Simulation summary

At the PBE0-D3(BJ) on r2SCAN+rVV10 geometries level, the reaction Si-CH3 + H2 → Si-H + CH4 of one molecule with one Si-CH3 bond in a-SiC:H with 42 at.% H (modeled as Si40C44H60) (at one 1.88 Å bond picked for a low transition state and for a low product, with the attacked Si bonded to 2 C and 2 Si, and the leaving C to 3 H and 1 Si at angles of 108°, 109° and 114° to the bond) (remark: barely checked against measurements; the glass is a bond-switching model; other bonds change too; probably about 0.2 eV too low, to judge by coupled cluster on molecules) shows a transition-state energy (relative to the free gas and the empty glass) of 2.60 eV and an activation barrier (from the molecule's lowest state beside the bond) of 2.13 eV.
At the r2SCAN on r2SCAN+rVV10 geometries level, an m-HfO2 (110) slab in vacuum (P21/c, 12 cation layers) (clean slab) (remark: not checked against measurements) shows a surface energy (mean of both faces) of 1.66 J/m², an energy relative to the bulk monoclinic (P21/c) phase of 327.8 meV per cation and a magnitude of the difference between its faces' vacuum levels of 0.00 eV.
According to B3LYP-D4/C-PCM, the second intermediate in the aqueous cleavage of the Si-O bond of Si(OSiH3)F2-OSiH3 (a cluster model of SiO2) by F⁻ with NH4⁺ (3 further explicit waters, etchant at 1 mol/L, its parts already together, associative path; at this point: adduct) has a Si-O distance (bond to the leaving group) of 1.745 Å.
According to B2GP-PLYP-D3(BJ)//ωB97X-D3(BJ), the gas-phase ion-pair formation e⁻ + VOBr3 → VOBr2⁺ + Br⁻ + e⁻ (remark: not checked against measurements) has a thermochemical threshold energy at 0 K of 8.94 eV.
According to PBEsol ΔSCF on HSE06 geometries, a Si atom (bonded to 4 O at 1.60 to 1.63 Å; 3.0 Å from the defect's centre; 5.7 Å into the amorphous SiO2 from the interface) at a Si dangling bond (backed by three O) (charge 0; spin moment 1 μB; 3.3 Å into the amorphous SiO2 from the interface) in a stack of SiO2 on Si(001) (model 4) (remark: atoms' shifts narrowly missed their lab check; one small model of the interface; the mean of any spin-split line; the frozen core made Si's shifts 12% too large in test molecules) has a core-level Si 2p binding-energy shift (relative to the same atom without the defect) of -0.04 eV.
At the LC-ωPBE-D3(BJ)/SMD//B3LYP-D4 level, the aqueous InF2(H2O)-OIn(OH)2(H2O) + HF + H3O⁺ reaction (In–O cleavage, In2O3 cluster model) (microsolvated by 3 additional waters, etchant at 1 mol L⁻¹ with its components already associated, alternative to the lowest-energy path found, new group first adds to the metal) (remark: this method missed its lab check; the metal has fewer neighbors than in many solids, so may react far more easily than its film; the metal may hold too few waters; ωB97M-V's barriers on metals are below measured ones; forms with a further bridge, which can be much lower, were left out) shows a Gibbs energy barrier at 25 °C (largest rise from the reactants or any minimum reached first) of 64.3 kJ/mol.
At the r2SCAN+rVV10//rev-vdW-DF2 level, the elementary step SiHCl3* + * → SiHCl2* + Cl* on Mo(321) (remark: the same calculation in rev-vdW-DF2 missed its lab check; it probably has a faster way to split; the saddle is mainly another motion than the bond's breaking; further bonds break past the saddle) shows an activation barrier from the adsorbed reactant of 0.22 eV and an energy of the transition state relative to the gas-phase reactant of -0.77 eV.
At the r²SCAN level, wurtzite AlN alloyed with Sc at 50% of the cation sites ((0001) thin film under 0% biaxial strain, one quasirandom Al24Sc24N48 supercell, monodomain state) (remark: not checked against measurements) shows a piezoelectric constant e33 of 3.60 C/m², a piezoelectric constant e31 of -0.85 C/m², a piezoelectric constant e15 of -0.12 C/m² and a piezoelectric constant e31,f of a clamped film of -4.69 C/m².
At the r²SCAN level, zinc diffusing by the vacancy mechanism in titanium disilicide (TiSi2) in Fddd (replacing silicon, with a silicon-site vacancy as its partner, axes labelled in order of increasing length a, b, c) shows a Bader charge of Zn (at the transition state) of -0.33 e, a magnetic moment of Zn (at the transition state) of 0.0 μB, a relaxation volume (at the transition state) of 6.3 Å³, a shortest Zn-Si distance (at the transition state) of 2.53 Å and a shortest Zn-Ti distance (at the transition state) of 2.61 Å.
According to ωB97M-V/SMD//B3LYP-D4, the aqueous cleavage of the Si-Ge bond of SiH2(GeH3)-GeH3 (a cluster model of SiGe) by water (helped by H3PO4) (3 further explicit waters, etchant at 1 mol/L, direct path with no adduct) (remark: this method missed its lab check; a structure keeps a stray imaginary mode) has an electronic energy of the intermediate relative to the separated reactants (with the bond broken and a new group on the center) of 85.6 kJ/mol.
At the binary-encounter-Bethe (BEB) theory on Hartree-Fock orbitals with an ωB97M-V threshold level, gaseous Ge(OH) (name: hydroxogermanium) (remark: not checked against measurements) shows a total electron-impact ionization cross section at 8 eV of 0.237 Å², a total electron-impact ionization cross section at 10 eV of 0.718 Å², a total electron-impact ionization cross section at 12 eV of 1.14 Å², a total electron-impact ionization cross section at 15 eV of 1.86 Å², a total electron-impact ionization cross section at 20 eV of 3.03 Å² and a total electron-impact ionization cross section at 30 eV of 4.52 Å².
According to scalar-relativistic r2SCAN, an isolated system of one neutral nickel atom and one neutral arsenic atom (lowest electronic state found, unrestricted calculation) has a net number of unpaired spins (0.6 Å apart) of 1, a net number of unpaired spins (0.7 Å apart) of 1, a net number of unpaired spins (0.8 Å apart) of 1, a net number of unpaired spins (0.9 Å apart) of 1, a net number of unpaired spins (1 Å apart) of 3 and a net number of unpaired spins (1.1 Å apart) of 3.
At the RPBE//rev-vdW-DF2 level, adsorbed atomic C on Co/Si-terminated, (100)-oriented CoSi predosed with Si to a coverage of 12.8 × 10¹⁴ adatoms/cm² (in-plane cell area 1.17 nm²) (remark: the same calculation in rev-vdW-DF2 missed its lab check on clean surfaces; the surface itself rearranges) shows a formation energy (against CH4(g) and H2(g)) of 2.46 eV and a change in adsorption energy from the clean surface (positive if weaker) of -0.63 eV.
At the rev-vdW-DF2 level, free-standing pentagonal PdSe2 ML with Pd on one Se site (remark: such values missed their lab check) shows a transition level above valence band (0/-1) of 1.47 eV, a transition level below conduction band (0/-1) of -0.07 eV and a transition level relative to the vacuum level (0/-1) of -4.13 eV.
At the r2SCAN with HSE06 band edges level, a phosphorus interstitial in ZB gallium arsenide (remark: a lower state may be missing) shows a highest stable charge of 1 e and a lowest stable charge of -1 e.
According to r²SCAN, interstitial F at the metastable form of the coincidence interface of Si-terminated NiSi2(111) with O-terminated α-quartz SiO2(0001) (site of lowest segregation energy, one solute atom per 0.88 nm², near-coincidence match of 7:4 surface cells, in-plane rotation 19.1°, misfit accommodated by straining SiO2 2.4% and 2.4%) (remark: an idealized interface, with no sites tried inside the SiO2; the partner has distorted; the clean interface may be only metastable) has a shortest F-Si distance from the solute of 1.62 Å, a Bader charge of the F solute of -0.90 e and a Voronoi volume of the F solute of 21.5 Å³.
At the r2SCAN+rVV10 level, single Rh atom on freestanding pristine monolayer GaS (in its most strongly bound position) shows a distance from the sheet's mid-plane of 0.00 Å, a Bader charge of Rh of -0.56 e, a Hirshfeld moment of Rh of 0.38 μB, a net spin moment of 1 μB, a shortest Rh-Ga distance of 2.48 Å and a shortest Rh-S distance of 2.49 Å.
At the harmonic transition-state theory on rev-vdW-DF2 level, the reaction Ru(acac)2(CO)2* → Ru(acac)(CO)2* + acac* on Ru(0001) precovered with 5.7 NH per nm² (1.59 nm² cell, acac: acetylacetonate) (remark: this method missed its lab check on clean surfaces' barriers; any barrier to entering the layer is left out; DFT didn't follow the whole path; may be too fast, as any rise to the separated fragments isn't counted) shows a log10 of the reaction probability per collision from the gas (300 °C, if the layer doesn't block it) of 0.0.
At the DD-PBE0 on HSE06 geometries level, a silicon vacancy defect neighboring a hydrogen interstitial in zinc blende Si0.5Ge0.5 (an ordered alloy, charge -2, spin 1/2, about Cs symmetry, nucleus: Si with 4 Ge at 2.40 to 2.43 Å, 4.47 Å from the atom with the most spin, mean of 2 alike) shows a net spin on the atom (in its Voronoi cell) of 0.011 electrons.
According to r²SCAN, a free-standing 0.68 nm thick (110) film of MoSi2 in I4/mmm (3 atomic layers, with 5.6 F atoms/nm² adsorbed in an ordered layer on the top face, 300 K, current along [1-1-1]) (remark: not checked against measurements) has a ballistic conductance per width of 4.19 G₀/nm, a ballistic conductance per cross-sectional area of 0.478 ×10¹⁵ S/m², a ratio to the bulk's ballistic conductance per area of 3.53, a ratio to the bulk's conductivity (at the same constant relaxation time) of 2.15 and a ratio to the clean film's ballistic conductance (along the same crystal direction) of 0.843.
According to LAK on r2SCAN geometries, a Zn atom (neighbours O at 1.97, 2.02, 2.03 and 2.03 Å; nearest metal Zn at 2.69 Å; 5.11 Å from the defect) at an O vacancy (charge +1; the missing O was bonded to 1 In and 3 Zn; nearest metals Zn at 1.9 Å, Zn at 2.0 Å, Zn at 2.1 Å, In at 2.2 Å and Zn at 3.1 Å) in amorphous indium-zinc oxide (1:3 In:Zn) (remark: a learned potential made the glass; it may ionize in a larger cell; this form is never the stable one in HSE06) has a net s spin on the atom (in its PAW sphere) of 0.002 electrons, a net p spin on the atom (in its PAW sphere) of 0.002 electrons and a net d spin on the atom (in its PAW sphere) of 0.001 electrons.
According to r²SCAN, an O atom (bonded to 1 In, 1 Ga and 1 Zn; 2.91 Å from the defect) at an O vacancy holding one H (charge -1; as H on metal; the missing O was bonded to 1 In and 2 Ga; nearest metals Ga at 1.9 Å, In at 2.0 Å, Ga at 2.7 Å, Zn at 3.1 Å and Zn at 3.3 Å) in amorphous In-Ga-Zn oxide (In:Ga:Zn = 2:1:1) (remark: such values missed their lab check; a learned potential made the glass; it may ionize in a larger cell; metals trap two of the electrons, and in HSE06 such forms are almost never as stable as charge +1) has a quadrupole coupling C_Q of ¹⁷O of 5.29 MHz and a field-gradient asymmetry η of 0.65.
At the r²SCAN level, an O atom (bonded to 1 In and 3 Zn; 2.86 Å from the defect) at an O vacancy (charge 0; the missing O was bonded to 1 In and 3 Zn; nearest metals In at 1.3 Å, Zn at 1.7 Å, Zn at 2.4 Å, Zn at 2.6 Å and Zn at 3.5 Å) in amorphous indium-zinc oxide (1:2 In:Zn) (remark: such values missed their lab check; a learned potential made the glass) shows a quadrupole coupling C_Q of ¹⁷O of 2.34 MHz and a field-gradient asymmetry η of 0.84.
According to PBEsol on HSE06 geometries, a carbon-on-nitrogen substitution in wurtzite aluminum nitride in P63mc (charge +1, spin 1, about C1 symmetry, nucleus: Al with 3 N at 1.84 to 1.87 Å and 1 C at 2.06 Å, 2.06 Å from the atom with the most spin) has a quadrupole coupling eQVzz/h of ²⁷Al of 9.56 MHz and a net spin on the atom (in its Voronoi cell) of 0.056 electrons.
At the r2SCAN+rVV10 on r2SCAN geometries level, one impact of a neutral 4 eV Xe atom on pristine Pt(111) (incident axis tilted 45° from the surface normal, two top-layer Pt atoms 1.63 and 1.95 Å off axis, slab T = 0 K, at the time step of largest force on the projectile) (remark: not checked against measurements; one trajectory, not a mean) shows a potential energy (relative to the slab at rest and the projectile far away) of 1.32 eV.
According to scalar-relativistic Hartree-Fock, an isolated system of one neutral nitrogen atom and one neutral vanadium atom (collision: head-on, energy: CM frame, electronic state: lowest found) (remark: not checked against measurements) has a distance of closest approach (at 3000 eV) of 0.2144 Å.
At the HSE level, a tantalum-on-cadmium substitution in wurtzite cadmium selenide in P63mc shows a distance from the Ta atom to its nearest neighbour, Se (charge +3) of 2.41 Å, a displacement of the Ta atom from the lattice site (charge +3) of 0.02 Å, a distance from the Ta atom to its nearest neighbour, Se (charge +2) of 2.48 Å and a displacement of the Ta atom from the lattice site (charge +2) of 0.02 Å.
According to ωB97M-V//r2SCAN+rVV10, aniline adsorbed on a-SiO2 surface terminated by 4.1 Si-CH3 nm⁻² (A = 1.45 nm² per cell) (remark: not checked against measurements; one patch of a glass that a learned potential made; the slab may have a lower form) has a molecular adsorption energy (negative if bound) of -0.92 eV.
At the r2SCAN ΔSCF on r2SCAN+rVV10 geometries level, a Zr atom (bonded to 4 N, and to 2 Si of the surface) of intact adsorbed Zr(NMe2)4 on bare Si(100) in the p(2×2) buckled-dimer reconstruction (θ = 0.85 nm⁻²) (remark: not checked against measurements; less sure for a transition metal in a compound) shows an initial-state part of the Zr 3d5/2 shift (relative to Zr bonded to 4 N in gaseous Zr(NMe2)4) of 2.74 eV.
At the r²SCAN level, tetragonal (P42/nmc) Hf0.5Zr0.5O2 with Bi on 18.8% of the cation sites and compensating vacancies on 4.69% of the O sites (stress-free, one quasi-random Hf13Zr13Bi6O61 cell) (remark: the same calculation in r2SCAN+rVV10 missed its lab check; the tetragonal cell is distorted, and is tetragonal only on average) shows a mean static permittivity (at fixed strain) of 39.1, a lowest principal static permittivity (at fixed strain) of 33.9, a middle principal static permittivity (at fixed strain) of 38.6 and a highest principal static permittivity (at fixed strain) of 44.7.
At the B3LYP-D4/C-PCM level, the second transition state in the aqueous cleavage of the Si-O bond of Si(OH)3-OSiH3 (a cluster model of SiO2) by HF2⁻ with NH4⁺ (3 further explicit waters, etchant at 1 mol/L, its parts already together, associative path; at this point: H transfer) shows a Si-O distance (bond to the leaving group) of 1.865 Å and a magnitude of the imaginary frequency of 72 cm-1.
According to scalar-relativistic MP2, an isolated system of one neutral nitrogen atom and one neutral zirconium atom (vs. Ecm, classical scattering on the repulsive part of V(r), lowest state found) (remark: not checked against measurements; less sure, as one determinant describes the pair poorly) has a momentum-transfer cross section (at 100 eV) of 2.50 Å², a momentum-transfer cross section (at 300 eV) of 1.53 Å² and a momentum-transfer cross section (at 1000 eV) of 0.730 Å².